DFT results

When YTi2Co3 in P4/mmm is calculated with r²SCAN, the electrons per atom (filled shells, Y 4d) is 2.4, the band centre from the Fermi level (filled shells, Y 4d) is -2.09 eV, the electrons per atom (filled shells, Ti 3d) is 2.9, the band centre from the Fermi level (filled shells, Ti 3d) is -2.22 eV, the electrons per atom (filled shells, Co 3d) is 7.8 and the band centre from the Fermi level (filled shells, Co 3d) is -2.30 eV.